Calculated properties

At the r2SCAN meta-GGA level, an O atom (bonded to 1 In and 2 Ga; 2.70 Å from the defect) at an O vacancy (charge +2; the missing O was bonded to 3 In and 1 Ga; nearest metals In at 2.0 Å, In at 2.2 Å, Ga at 2.8 Å, In at 2.8 Å and In at 3.5 Å) in a-InGaZnO₄ (cooling rate 270 K/ps) (remark: such values missed their lab check; a learned potential made the glass; the structure isn't a minimum in HSE06; includes a lasting rearrangement of the glass) shows a C_Q(¹⁷O) of 6.35 MHz and a quadrupolar asymmetry parameter ηQ of 0.42.